DFT results

Compound & Space group & System & Method & Result \\
\hline
Sn$_3$Ge$_5$ & #38 & - & DFT (PBE) & unit cell dimension a 4.323 Å; length of lattice vector b 8.613 Å; c-axis lattice parameter 12.28 Å \\
In3AsSb2 & P-3m1 & - & DFT (PBEsol) & unit cell dimension a 4.122 Å; c-axis lattice parameter 10.53 Å \\
ScInN2 & R-3m & - & DFT (PBEsol) & unit cell dimension a 3.250 Å; c-axis lattice parameter 15.56 Å; ρ 6.575 g/cm³; nearest-neighbor distance averaged over all atoms 2.261 Å; shortest nearest-neighbor distance 2.241 Å \\
Ti$_2$GeSi$_3$ & #20 & Al substitutional on Ge (AlGe), 1 in 4 & DFT (PBEsol) & unit cell dimension a 8.269 Å; length of lattice vector b 8.582 Å; c-axis lattice parameter 4.819 Å; average distance from the dopant site to its 14 nearest neighbors 2.839 Å; relative change in volume per atom 0.314 % \\